{"compound": "orthorhombic VRh5", "space_group": "Cmmm, orthorhombic", "system": "(010) face, 22.5 Å thick", "method": "r2SCAN meta-GGA", "work function Φ [eV]": 4.69}
{"compound": "monoclinic Ba3Zn2Sn2", "space_group": "C2/m, monoclinic", "system": "Al_Zn, substitution level 1/8", "method": "r²SCAN+SOC", "density of states within about 0.4 eV of the Fermi energy [states/eV per atom]": 0.576}